r2SCAN+rVV10 predicts that the etch step (*N)2(*NH)Si(NH2) + HBr(g) → (*N)2(*NH)SiBr + NH3(g) (HBr replacing NH2) on β-Si₃N₄(0001) surface with 6.0 NH₂ and 6.0 NH groups per nm² (surface unit cell of 1.50 nm²) (remark: not checked against measurements; a proton is already shared or passed in the adsorbed state) has an adsorption energy of the reactant in the initial state, negative when bound of -1.19 eV.

RPBE//r2SCAN+rVV10 gives the reaction O-BCl2* + N2H4 → O-BCl(NHNH2)* + HCl (co-reactant's ligand exchange; following O-H* + BCl3 → O-BCl2* + HCl; the grafted B is bonded to one O of the surface) on α-cristobalite SiO2(101) with 4.9 single silanols per nm² (1.63 nm² cell) (remark: not checked against measurements) a pre-reaction adsorption energy (negative = energetically favorable) of -1.04 eV, an energy of the separated products relative to the separated reactants of -0.31 eV and a ΔE_rxn (separated reactants → separated products, best site found) of -0.58 eV.

RPBE//r2SCAN+rVV10 gives the etch step (*Ge)2Ge(OH)2 + HF(g) → (*Ge)GeF(OH)2 + *GeH (HF breaking the Ge-Ge back bond; once the site has reacted with 1 H2O) on H-terminated Ge(111) (one H per surface Ge atom) (1.25 nm² supercell) (remark: not checked against measurements) an energy of adsorption before reaction (negative = favourable) of -0.37 eV, a product energy relative to the separated reactants of 0.25 eV and a reaction energy from separated reactants to product at the most favorable site found of 0.17 eV.

HSE06-D3(BJ)//r2SCAN+rVV10 gives the reaction PH2C(CH3)3(g) → PHC(CH3)3* + H* (dissociative adsorption; PHC(CH3)3 goes to the Si rest atom and H to the Si adatom) at an adatom and the nearest rest atom (bare Si and bare Si) on clean Si(111)-2×2 adatom surface (surface cell area 1.54 nm²) (remark: not checked against measurements; the path was followed in a higher electronic state; the surface has already gained unpaired spins) a ΔE_ads before reaction (negative if bound) of -1.50 eV.